{"formula": "amorphous SiO2 with 4.1 F per nm²", "case": "etch step (*O)SiF3 + CHF3(g) → *OCHF2 + SiF4(g) (CHF3 breaking the last Si-O back bond; once the site has reacted with 2 HF), at the Si that starts bonded to F at 1.56, F at 1.57, F at 1.57 and O at 1.60 Å, whose 1.60 Å bond breaks, 1.45 nm² cell", "xc": "r2SCAN+rVV10", "remark": "one edge is a state of the slab's back; one patch of a glass that a learned potential made; one site of one small amorphous model; the surface is metastable, as it has a lower form", "lowest unoccupied level of the slab (after the step, with any gaseous product gone, relative to vacuum) [eV]": -1.93}